According to DD-r2SCANH with spin-orbit coupling, Ba8Hf3Nb4O24 in P-3m1 has a calculated band gap of 5.48 eV. Experimentally, CoMn2O4 (spinel) has a saturation moment per atom of 0.014 μB (4 K). At the r2SCAN+rVV10 level, spinel cobalt manganite shows a largest atomic moment of 3.28 μB, a magnetisation of 0.79 T, a size of the spin polarisation at Fermi level of 100 % and a lead of parallel spins over the best other order of -117 meV per magnetic atom. According to DFT (r2SCAN), Cs3CuO3 in P-1 has a net moment of 0.00 μB/atom. At the hybrid DFT (HSE06) level, Ca2Hf3Ta2O13 in P1, #1 shows a calculated least direct gap of 5.09 eV. At the r2SCAN+U level, MgScV2O6 in P1, #1 shows a density of 4.29 g/cm³ and an energy above competing phases of 43 meV/atom. At the r2SCAN+U level, CsFeTiO4 in R-3m shows a volume of 21.6 Å³/atom. At the hybrid DFT (HSE06) level, CsRbPa2Se6 in P4/mmm shows a calculated band gap of 1.56 eV. At the r2SCAN+rVV10 level, Fe3Ru2F15 in P-1, #2 shows a net moment of 0.35 μB/atom. At the r2SCAN+rVV10 level, LiZnAuS2 in Pccm, #49 shows a density of 5.18 g/cm³, an energy above competing phases of 128 meV/atom and a cohesive energy of 3.39 eV/atom. According to DFT (r2SCAN), Ni2ZnGeSi in P3m1, #156 has a shear modulus of 65 GPa and a Young's modulus of 171 GPa. According to DFT (PBE), MnGaSi in P4/nmm has a volume of 14.1 Å³/atom. Measurements on ZnSO4 (Pnma) find a refractive index of 1.658 (298 K). According to an independent-particle absorption spectrum (r2SCAN, shifted to HSE06's gap), zinc(II) sulfate in I-4, #82 (gap: HSE06, wavelength: 589, thickness: 500) has a calculated height of the onset of absorption above the band gap of 0.72 eV, a refractive index at 589 nm of 1.55 and a birefringence at 589 nm of 0.009. According to r2SCAN+U, Li2AgFeO4 in I-4m2, #119 has a volume of 9.6 Å³/atom. At the DFT (r2SCAN) level, Cs2AgAsCl6 in P4mm shows an electronic permittivity by r2SCAN of 4.61. According to DFT (r2SCAN), HfCoH3 in Cmcm, #63 has a volume of 7.7 Å³/atom. At the DFT (r2SCAN) level, K3Cr2AgAs4 in C2/m, #12 shows a net moment of 0.00 μB/atom. At the DFT (PBE) level, V6GaSn in Pm-3, #200 shows a largest atomic moment of 0.23 μB, a magnetisation of 0.19 T, a size of the spin polarisation at Fermi level of 34 % and a lead of parallel spins over the best other order of 5 meV per magnetic atom. According to r2SCAN+rVV10, CsNdO2 in P63/mmc has an energy of formation of -2.84 eV/atom. At the DFT (r2SCAN) level, EuOs4B4 in P42/nmc shows a volume of 12.0 Å³/atom. According to r2SCAN+U, NaNi2TeO6 in C2221, #20 has a calculated band gap of 0.80 eV. Experiment gives Sr(ClO3)2 (Fdd2) a density of 3.15 g/cm³ (orthorhombic, single crystal). According to DFT (r2SCAN), strontium chlorate in Fdd2, #43 has a density of 3.11 g/cm³, an energy above competing phases of 115 meV/atom and a cohesive energy of 3.24 eV/atom. According to r2SCAN+rVV10, MgSb2O4 in I4/mmm, #139 has a volume of 14.0 Å³/atom. At the DFT (PBE) level, Ti2CoAs2 in Pn-3m, #224 shows a calculated band gap of 0.00 eV. At the DFT (r2SCAN) level, CaZrNi2Bi2 in P-4m2, #115 shows an energy of formation of -0.56 eV/atom.